Calculated properties

Task: estimate the DFT (PBEsol) result for the (110) face of AlInSc$_{2}$N$_{4}$ (space group P4/mmm, tetragonal) (4.4 Å film).
Answer: ionisation energy 3.91 eV

Q: What does MACE-MPA-0 (machine-learned potential) give for Sn$_{4}$Au$_{2}$Pd (space group C2/m, monoclinic)?
A: The frequency of the lowest Γ-point optical mode (negative values denote imaginary frequencies) is 33.80 1/cm.

Task: estimate the HSE06 hybrid DFT result for the (11$\bar{2}$0) face of ZnCd$_{3}$S$_{3}$Te (space group R3m, rhombohedral) (8.3 Å film).
Answer: calculated bandgap energy 2.52 eV

Task: estimate the r2SCAN meta-GGA result for the (111) surface of vacancy-ordered double perovskite Cs2HfBr6 (space group Fm-3m) (12.4 Å film).
Answer: calculated minimum direct band gap 3.800 eV

Task: estimate the LAK result for SnTi$_{2}$Pb$_{3}$O$_{9}$ (space group Cm, monoclinic) (remark: doubtful).
Answer: electron effective mass 1.71 m_e

Q: What does MACE-MPA-0 (machine-learned potential) give for the point defect $\mathrm{Ge_{Ga}}$ (site 3 of 3) in Al$_{3}$Ga$_{4}$InP$_{8}$ (space group Pm, monoclinic) (1 in 8)?
A: The substitutional energy is 1.28 eV.

Task: estimate the AM05 result for the point defect $\mathrm{Li_{Mg}}$ (site 1 of 2) in ZrHfMg$_{2}$N$_{4}$ (space group P2/m, monoclinic) (1 in 8).
Answer: calculated largest energy gap near the Fermi level 1.187 eV and calculated HOMO-LUMO gap 0.000 eV

Q: What does N12 give for GaCu$_{2}$La$_{2}$ (space group P4/mbm, tetragonal)?
A: The heat of formation is -0.31 eV per atom.